monoclinic BeZnTe<sub>2</sub> (#8); r2SCAN meta-GGA (remark: signs depend on the cell's orientation); second-harmonic coefficient (d11) 25.2 pm/V; second-harmonic coefficient (d32) -21.7 pm/V; second-harmonic coefficient (d13) -16.1 pm/V; second-harmonic coefficient (d33) 13.2 pm/V; second-harmonic coefficient (d31) 10.6 pm/V; second-harmonic coefficient (d12) -10.4 pm/V
γ-TeO<sub>2</sub>; r2SCAN meta-GGA (remark: signs depend on the cell's orientation); second-harmonic coefficient (d14) -0.68 pm/V
monoclinic SnLi<sub>2</sub>Se<sub>3</sub> (#9); r2SCAN meta-GGA (remark: signs depend on the cell's orientation); second-harmonic coefficient (d33) 29.2 pm/V; second-harmonic coefficient (d11) 8.43 pm/V; second-harmonic coefficient (d13) 7.14 pm/V; second-harmonic coefficient (d32) -6.73 pm/V; second-harmonic coefficient (d31) -4.77 pm/V; second-harmonic coefficient (d12) -2.72 pm/V
tetragonal C<sub>6</sub>H<sub>4</sub>MoN<sub>6</sub>O<sub>8</sub>Zn<sub>2</sub> (#121); r2SCAN meta-GGA (remark: signs depend on the cell's orientation); second-harmonic coefficient (d14) -0.28 pm/V
orthorhombic NaH<sub>2</sub>PO<sub>4</sub>·H<sub>2</sub>O (#33); r2SCAN meta-GGA (remark: signs depend on the cell's orientation); second-harmonic coefficient (d33) 0.40 pm/V; second-harmonic coefficient (d31) -0.20 pm/V; second-harmonic coefficient (d32) -0.09 pm/V
TeSO4 (Ima2); r2SCAN meta-GGA (remark: signs depend on the cell's orientation); second-harmonic coefficient (d32) -4.92 pm/V; second-harmonic coefficient (d31) 3.77 pm/V; second-harmonic coefficient (d33) 1.80 pm/V
CaHfO3 (P4mm); r2SCAN meta-GGA (remark: signs depend on the cell's orientation); second-harmonic coefficient (d31) 2.74 pm/V; second-harmonic coefficient (d33) 1.62 pm/V
Lu3AlO6 (Cmc21); r2SCAN meta-GGA (remark: signs depend on the cell's orientation); second-harmonic coefficient (d33) -0.89 pm/V; second-harmonic coefficient (d31) 0.63 pm/V; second-harmonic coefficient (d32) 0.28 pm/V
CaGa2O(BO3)2 (R32); r2SCAN meta-GGA (remark: signs depend on the cell's orientation); second-harmonic coefficient (d11) 1.85 pm/V
CuCo4GaS8 (F-43m); r2SCAN meta-GGA (remark: signs depend on the cell's orientation); second-harmonic coefficient (d14) 27.6 pm/V
rhombohedral ZrLa<sub>2</sub>SrO<sub>6</sub> (#146); r2SCAN meta-GGA (remark: signs depend on the cell's orientation); second-harmonic coefficient (d11) 1.25 pm/V; second-harmonic coefficient (d31) 1.02 pm/V; second-harmonic coefficient (d33) -0.49 pm/V; second-harmonic coefficient (d22) 0.04 pm/V
tetragonal YLaS<sub>2</sub>F<sub>2</sub> (#99); r2SCAN meta-GGA (remark: signs depend on the cell's orientation); second-harmonic coefficient (d33) 4.34 pm/V; second-harmonic coefficient (d31) 1.50 pm/V
cubic BeZn<sub>3</sub>Se<sub>4</sub> (#215); r2SCAN meta-GGA (remark: signs depend on the cell's orientation); second-harmonic coefficient (d14) 14.7 pm/V
zinc-blende CdSe (#216); r2SCAN meta-GGA (remark: signs depend on the cell's orientation); second-harmonic coefficient (d14) 34.9 pm/V
orthorhombic Sb<sub>2</sub>O<sub>6</sub>S (#18); r2SCAN meta-GGA (remark: signs depend on the cell's orientation); second-harmonic coefficient (d14) 0.97 pm/V
trigonal Ga<sub>3</sub>Pb<sub>3</sub>Ge<sub>2</sub>SbO<sub>14</sub> (#150); r2SCAN meta-GGA (remark: signs depend on the cell's orientation); second-harmonic coefficient (d11) -4.19 pm/V
monoclinic PrKSiS<sub>4</sub> (#4); r2SCAN meta-GGA (remark: signs depend on the cell's orientation); second-harmonic coefficient (d22) 2.06 pm/V; second-harmonic coefficient (d16) -1.72 pm/V; second-harmonic coefficient (d23) -1.38 pm/V; second-harmonic coefficient (d14) 0.46 pm/V
orthorhombic SnAg<sub>2</sub>BaS<sub>4</sub> (#23); r2SCAN meta-GGA (remark: signs depend on the cell's orientation); second-harmonic coefficient (d14) -8.73 pm/V
hexagonal Ti<sub>3</sub>Mg<sub>2</sub>O<sub>8</sub> (#186); r2SCAN meta-GGA (remark: signs depend on the cell's orientation); second-harmonic coefficient (d31) -2.17 pm/V; second-harmonic coefficient (d33) 0.65 pm/V
AgBS2 (P21); r2SCAN meta-GGA (remark: signs depend on the cell's orientation); second-harmonic coefficient (d23) 47.4 pm/V; second-harmonic coefficient (d22) -11.1 pm/V; second-harmonic coefficient (d16) 6.83 pm/V; second-harmonic coefficient (d14) 0.68 pm/V
cubic InAuTi (#216); r2SCAN meta-GGA (remark: signs depend on the cell's orientation); second-harmonic coefficient (d14) 10.9 pm/V
monoclinic CdMgO<sub>2</sub> (#8); r2SCAN meta-GGA (remark: signs depend on the cell's orientation); second-harmonic coefficient (d32) -10.7 pm/V; second-harmonic coefficient (d11) 8.75 pm/V; second-harmonic coefficient (d13) -4.07 pm/V; second-harmonic coefficient (d12) -3.01 pm/V; second-harmonic coefficient (d33) -2.99 pm/V; second-harmonic coefficient (d31) 0.57 pm/V
orthorhombic BiMgCa<sub>2</sub>Sb (#36); r2SCAN meta-GGA (remark: signs depend on the cell's orientation); second-harmonic coefficient (d32) -22.3 pm/V; second-harmonic coefficient (d31) 19.1 pm/V; second-harmonic coefficient (d33) -8.19 pm/V
cubic Sn<sub>2</sub>K<sub>2</sub>O<sub>3</sub>; r2SCAN meta-GGA (remark: signs depend on the cell's orientation); second-harmonic coefficient (d14) -1.51 pm/V